A C atom (in C8H8O2Ru; bonded to H, 2 C and Ru; C-C 1.43 to 1.51 Å, C-Ru 2.23 Å; one of 2 alike) of the adsorbed product of the step Ru(chd)(CO)3 → Ru(chd)(CO)2* + CO (chd = 1,3-cyclohexadiene) on β-Si3N4(0001) slab terminated by 6.0 NH2 and 6.0 NH per square nanometer of surface (at a coverage of 0.67/nm²) was studied in HSE06 ΔSCF on r²SCAN+rVV10 geometries (remark: not checked against measurements; the product may have lower forms), where its core-level C 1s binding-energy shift (relative to C bonded to H, 2 C and Ru in gaseous Ru(chd)(CO)3, C-C 1.43 to 1.51 Å, C-Ru 2.22 Å) equals -2.15 eV.

An O atom (bonded to 2 In and 2 Zn; 2.75 Å from the defect) at an O vacancy (charge +2; the missing O was bonded to 4 In; nearest metals In at 2.3 Å, In at 2.4 Å, In at 2.4 Å, Zn at 2.8 Å and In at 3.3 Å) in amorphous In-Ga-Zn oxide (In:Ga:Zn = 1:1:2) was studied in DFT (r2SCAN) (remark: such values missed their lab check; a learned potential made the glass; includes a lasting rearrangement of the glass), where its ¹⁷O NMR quadrupolar coupling parameter C_Q equals 2.78 MHz and its EFG tensor asymmetry equals 0.69.

Within r²SCAN with semicore states, an In atom (bonded to 5 O at 2.01 to 2.58 Å) in amorphous InGaZnO_x (In/Ga/Zn molar ratio 2/3/1) (undefected host, quenched structure no. 8) (remark: such values missed their lab check, which had only other elements; a learned potential made the glass) is found to have a ¹¹⁵In quadrupole coupling C_Q (eQV_zz/h) of -299 MHz.

Within DFT (PBEsol), Hf0.5Zr0.5O2:(Sr,W) in the polar Pca2₁ phase, on 6.25% and 6.25% of cation sites respectively (zero pressure, single Hf14Zr14Sr2W2O64 SQS realization, uniform (no nucleation or domain walls) switching through the tetragonal phase) (remark: not checked against measurements) is found to have a ferroelectric switching energy barrier of 24.8 meV per formula unit, an E_reversed − E_initial (dopants fixed in place) of -11.9 meV per formula unit and a half of the polarisation reversal 2P_s along the c-axis of 51.5 μC cm⁻².

Mg on B's site in h-BN (P63/mmc) (net spin 2 μB at charge +1 and 1 μB at charge 0) was studied in HISS (remark: it has rearranged away from the named sites), where its generalized coordinate change ΔQ, charge states +1/0 equals 1.34 amu^½ Å and its largest atom displacement on changing charge state, +1/0 equals 0.13 Å.

Ag/Au(111) (single adatom, B step, triangular microfacet) was studied in RPBE, where its total-energy difference, adatom at the base of the step minus adatom on the terrace equals -0.331 eV.

The band of the C-H stretch of CH3 bonded to N (the lower in wavenumber of 2 such; 2 modes per cell) at the reacting site after the step SiMe3(NMe2) → SiMe3* + NMe2* on bare rhodium (111) substrate (in-plane cell area of 1.0 nm²) was studied in rev-vdW-DF2 (remark: the product may have lower forms), where its bond length averaged over the stretching bonds equals 1.114 Å.

the reaction Co(acac)2* → Co(CH3C(O)CHC(CH2)O)(acac)* + H* on Co/Si-terminated CoSi(100) precovered with 1.9 acac per nm² (1.56 nm² cell, acac: acetylacetonate) was studied in RPBE//rev-vdW-DF2 (remark: any barrier to entering the layer is left out), where its ETS − E(gas-phase reactant) equals 2.88 eV.